Computed values

formula	theory	remark	ΔH_298K for the reaction [kJ/mol]
gas-phase reaction Si(NMe2)(OMe)3 → SiH(OMe)3 + MeN=CH2	CCSD(T)//PBE0-D3(BJ)	not checked against measurements	164.5